Computed values

1. Fm3̄m Ir(110)/P3̄m1 SrMg₂Sb₂(101̄1), lattice match 2: r2SCAN+rVV10 with HSE06 band edges (remark: this method failed a lab check: a barrier's change between two metals on one substrate) Schottky barrier height for electrons 0.569 eV, Schottky barrier height for holes 0.726 eV
2. Pm3̄m YbIn(110)/P6₃/mmc BN(0001): r2SCAN+rVV10 with HSE06 band edges (remark: this method failed a lab check: a barrier's change between two metals on one substrate) Schottky barrier height for electrons 1.66 eV, Schottky barrier height for holes 3.85 eV
3. Fm3̄m Ni(111)/P6₃/mmc BN(0001): r2SCAN+rVV10 with HSE06 band edges (remark: this method failed a lab check: a barrier's change between two metals on one substrate) Schottky barrier height for electrons 2.21 eV, Schottky barrier height for holes 3.30 eV
4. Pm3̄n Mo₃Ge(110)/F4̄3m BeTe(110): r2SCAN+rVV10 with HSE06 band edges (remark: this method failed a lab check: a barrier's change between two metals on one substrate) Schottky barrier height for electrons 1.07 eV, Schottky barrier height for holes 1.31 eV
5. Sr(111) on a rock salt-type KCl(001) substrate: r2SCAN+rVV10 with HSE06 band edges Schottky barrier height for electrons 1.05 eV
6. Pm3̄m MgAu(111)/R3m ZrCl₂(0001): r2SCAN+rVV10 with HSE06 band edges (remark: this method failed a lab check: a barrier's change between two metals on one substrate) Schottky barrier height for electrons 0.967 eV, Schottky barrier height for holes 0.401 eV
7. monolayer SnS2 on W(111): r2SCAN+rVV10 with HSE06 band edges (remark: the sheet didn't stay whole; this method failed a lab check: a barrier's change between two contacts, against spectra) Schottky barrier height for electrons 0.893 eV, Schottky barrier height for holes 1.57 eV
8. V₃Si/InP(100) contact: r2SCAN with HSE06 band edges (remark: this method failed a lab check: a barrier's change between two contacts on one III–V crystal; this method failed a lab check: a barrier's change between two nitrides or other such compounds on Si or Ge) Schottky barrier height for electrons 0.516 eV, Schottky barrier height for holes 0.820 eV
9. Fm3̄m TiN(100)/Pnma Cs₂S(100): r2SCAN+rVV10 with HSE06 band edges (remark: this method failed a lab check: a barrier's change between two metals on one substrate) Schottky barrier height for electrons 2.19 eV, Schottky barrier height for holes 1.03 eV
10. I4₁/amd Sn(110)/I4/mmm Ca₄As₂O(001): r2SCAN+rVV10 with HSE06 band edges (remark: this method failed a lab check: a barrier's change between two metals on one substrate) Schottky barrier height for electrons 0.878 eV, Schottky barrier height for holes 0.982 eV
11. Fm3̄m Ag(111)/P3̄m1 AgScSe₂(101̄2), lattice match 3: r2SCAN+rVV10 with HSE06 band edges (remark: this method failed a lab check: a barrier's change between two metals on one substrate) Schottky barrier height for electrons 0.390 eV, Schottky barrier height for holes 0.961 eV
12. Pm3̄m CoGa(110)/P2₁/c La₂Si₂O₇(011): r2SCAN+rVV10 with HSE06 band edges (remark: this method failed a lab check: a barrier's change between two metals on one substrate) Schottky barrier height for electrons 4.55 eV, Schottky barrier height for holes 2.40 eV
13. Pnnm CuSe2(010) on P63mc ZnO(11-20): r2SCAN+rVV10 with HSE06 band edges (remark: this method failed a lab check: a barrier's change between two metals on one substrate) Schottky barrier height for electrons 1.10 eV, Schottky barrier height for holes 1.42 eV
14. R-3m Sb(0001) on Ia-3 La2O3(110): r2SCAN+rVV10 with HSE06 band edges (remark: this method failed a lab check: a barrier's change between two metals on one substrate) Schottky barrier height for electrons 2.45 eV, Schottky barrier height for holes 2.46 eV
15. Fm3̄m Pt(111)/P4̄m2 InGaAs₂(100) [zincblende (110)]: r2SCAN+rVV10 with HSE06 band edges (remark: this method failed a lab check: a barrier's change between two metals on one substrate) Schottky barrier height for electrons -0.261 eV, Schottky barrier height for holes 0.820 eV
16. Fm3̄m Pt(111)/F4̄3m TiPtGe(110), lattice match 2: r2SCAN+rVV10 with HSE06 band edges (remark: this method failed a lab check: a barrier's change between two metals on one substrate) Schottky barrier height for electrons 0.996 eV, Schottky barrier height for holes 0.508 eV
17. Fm3̄m Al(110)/Cmce BaB₂Se₆(001): r2SCAN+rVV10 with HSE06 band edges (remark: this method failed a lab check: a barrier's change between two metals on one substrate) Schottky barrier height for electrons 1.09 eV, Schottky barrier height for holes 1.50 eV
18. 1L-ZrS₂ supported on Pt(111): r2SCAN+rVV10 with HSE06 band edges (remark: this method failed a lab check: a barrier's change between two contacts, against spectra) Schottky barrier height for electrons 0.758 eV, Schottky barrier height for holes 1.23 eV
19. 1L-MoSe₂ supported on ZrSiTe: r2SCAN+rVV10 with HSE06 band edges (remark: this method failed a lab check: a barrier's change between two contacts, against spectra) Schottky barrier height for electrons 1.13 eV, Schottky barrier height for holes 0.670 eV
20. CuPd(110) on HfSiO4(100) (zircon structure): r2SCAN+rVV10 with HSE06 band edges Schottky barrier height for electrons 2.93 eV
21. Au(111) on YVO4(100) (zircon structure): r2SCAN+rVV10 with HSE06 band edges Schottky barrier height for electrons 0.750 eV
22. Pm-3m FeCo(110) on R-3m SrCN2(01-12): r2SCAN+rVV10 with HSE06 band edges (remark: this method failed a lab check: a barrier's change between two metals on one substrate) Schottky barrier height for electrons 1.78 eV, Schottky barrier height for holes 2.62 eV
23. Im3̄m Nb(100)/P4₁2₁2 TeO₂(101): r2SCAN+rVV10 with HSE06 band edges (remark: this method failed a lab check: a barrier's change between two metals on one substrate) Schottky barrier height for electrons 1.16 eV, Schottky barrier height for holes 2.96 eV
24. Pm3̄m HoMg(110)/Ibam Ba₂ZnSb₂(010): r2SCAN+rVV10 with HSE06 band edges (remark: this method failed a lab check: a barrier's change between two metals on one substrate; 4f levels left out) Schottky barrier height for electrons 0.133 eV, Schottky barrier height for holes 0.482 eV
25. NbB₂/AlGaAs₂(001) contact: r2SCAN with HSE06 band edges (remark: this method failed a lab check: a barrier's change between two contacts on one III–V crystal; this method failed a lab check: a barrier's change between two nitrides or other such compounds on Si or Ge) Schottky barrier height for electrons 0.776 eV, Schottky barrier height for holes 0.963 eV
26. Pm3̄m YMg(110)/P4̄m2 Ga₂AsP(100) [zincblende (110)]: r2SCAN+rVV10 with HSE06 band edges (remark: this method failed a lab check: a barrier's change between two metals on one substrate) Schottky barrier height for electrons 0.705 eV, Schottky barrier height for holes 1.05 eV
27. Pnnm NiSb2(010) on C2/c Al2Ge2O7(11-1): r2SCAN+rVV10 with HSE06 band edges (remark: this method failed a lab check: a barrier's change between two metals on one substrate) Schottky barrier height for electrons 1.46 eV, Schottky barrier height for holes 4.20 eV
28. Im3̄m Cr(110)/P6₃/m LaBr₃(101̄0): r2SCAN+rVV10 with HSE06 band edges (remark: this method failed a lab check: a barrier's change between two metals on one substrate) Schottky barrier height for electrons 0.906 eV, Schottky barrier height for holes 3.50 eV
29. Fm3̄m Ni(100)/Pnma MoO₃(100): r2SCAN+rVV10 with HSE06 band edges (remark: this method failed a lab check: a barrier's change between two metals on one substrate) Schottky barrier height for electrons 0.233 eV, Schottky barrier height for holes 2.97 eV
30. Ir/Si(111) contact: r2SCAN with HSE06 band edges Schottky barrier height for electrons 0.651 eV, Schottky barrier height for holes 0.468 eV; vs measured: Ir on Si: Schottky barrier for electrons 0.77 eV (300 K, n-type), Schottky barrier for holes 0.25 eV ((001) face, laterally homogeneous, image-force corrected, I/V)
31. Im3̄m K(110)/P6₃/mmc InSe(0001): r2SCAN+rVV10 with HSE06 band edges (remark: this method failed a lab check: a barrier's change between two metals on one substrate) Schottky barrier height for electrons 0.0456 eV, Schottky barrier height for holes 1.08 eV
32. Pm3̄m ScPd₃(100)/Pm3̄m SrTiO₃(100): r2SCAN+rVV10 with HSE06 band edges (remark: this method failed a lab check: a barrier's change between two metals on one substrate) Schottky barrier height for electrons 0.168 eV, Schottky barrier height for holes 3.17 eV